First-principles data

We ran HSE06 on AlNb2C2 [Immm] and found that its lowest optical phonon frequency at Γ (imaginary shown as negative) is 177.6 cm^-1. When Cu2InAlS4 [I-42m] is calculated with PBE0, the average volume per atom is 20 A^3/atom. When Pd2Cl5F3 [Cm] is calculated with PET-MAD-S 1.6 (machine-learned potential), the bulk modulus is 33 GPa. When HfPdCu4 [F-43m] is calculated with MACE-MPA-0 (machine-learned potential), the E_f is -0.3 eV atom⁻¹. We ran r2SCAN-L on Al2Ir [Pmmm] and found that its E_f is -0.6 eV atom⁻¹. When β-BaHfP2O8 (-0.75% biaxial strain in the (0001) plane) is calculated with PBEsol, the average volume per atom is 15 A^3/atom. We ran LDA on Ti6MoWCo4 [I4/mmm] (remark: doubtful: it includes the strain energy of another functional's geometry) and found that its E_f is -0.3 eV atom⁻¹. We ran optB86b-vdW on La3Y2LuSe3S3 [Cm] and found that its mean density of states in a window of roughly ±0.4 eV centred on E_F is 0.484 states/eV per atom. We ran MS2 on TiCo2In [Fm-3m] (on the lattice of HfCo2In) (remark: doubtful) and found that its computed band-gap energy is 0.0 eV. We ran PET-MAD-S 1.6 (machine-learned potential) on Ag2LuGaSe4 [I-4] and found that its C44 is 13.48 GPa, its VRH Poisson's ratio is 0.401, its polycrystalline longitudinal sound velocity is 3.272 km s⁻¹, its polycrystalline transverse sound velocity is 1.328 km s⁻¹ and its Debye characteristic temperature from elastic data is 149.4 K. When Sr2ScRuO6 [Fm-3m] is calculated with LDA (remark: not the ground state; doubtful), the average volume per atom is 12 A^3/atom. We ran Stillinger-Weber (force field) on Cd3HgSeS2Te [Cm] and found that its bulk modulus is 54 GPa. When HfZrTiSeS5 [Cm] is calculated with HSE06+D3(BJ), the computed band-gap energy is 0.9 eV. We ran PBEsol on Zn2AsBr [I-42d] and found that its C33 is 66.18 GPa, its C44 is 21.51 GPa, its VRH Poisson's ratio is 0.328, its polycrystalline longitudinal sound velocity is 3.656 km s⁻¹, its polycrystalline transverse sound velocity is 1.848 km s⁻¹ and its Debye characteristic temperature from elastic data is 212.7 K. When Y2S3 [C2/m] is calculated with PBEsol, the total (electronic + ionic) dielectric constant is 17. We ran LDA on ordered In1.5Ga0.5Te5 [Cm] (remark: doubtful: it includes the strain energy of another functional's geometry) and found that its formation energy referenced to the Cc phases of In2Te5 and Ga2Te5 is 0.808 meV/atom. We ran PBEsol on La2Y3LiS8 [P1] and found that its total (electronic + ionic) dielectric constant is 25. We ran rSCAN on Sr4BaS5 [I4/mmm] and found that its computed band-gap energy is 2.7 eV. We ran GFN1-xTB (tight binding) on GeSi7 [P-43m] (+2.4% uniaxial strain along [111]) and found that its average volume per atom is 23 A^3/atom. We ran SG4 on In5GaAs2Sb4 [P3m1] and found that its C44 is 18.25 GPa, its VRH Poisson's ratio is 0.300, its H_V (empirical estimate) is 3.270 GPa, its polycrystalline longitudinal sound velocity is 3.670 km s⁻¹, its polycrystalline transverse sound velocity is 1.960 km s⁻¹ and its Debye characteristic temperature from elastic data is 206.5 K. When elpasolite Cs2AgBiCl6 is calculated with PBEsol, the total (electronic + ionic) dielectric constant is 13. When KPbSeI [R3m] is calculated with PET-MAD-S 1.6 (machine-learned potential), the lowest optical phonon frequency at Γ (imaginary shown as negative) is 48.75 cm^-1, the average lattice thermal conductivity at 300 K is 1.051 W m-1 K-1, the κ_lat ⊥ c at 300 K is 1.155 W m-1 K-1, the lattice thermal conductivity in the c direction at 300 K is 0.842 W m-1 K-1 and the mean κ_lat of the monoisotopic crystal at T = 300 K is 1.053 W m-1 K-1. When BaRh2Ga [R-3m] is calculated with r²SCAN, the computed band-gap energy is 0.0 eV. We ran rMGGAC on KNa2Au3SbP [R3m] (remark: doubtful) and found that its conduction-band effective mass is 0.19 m_e.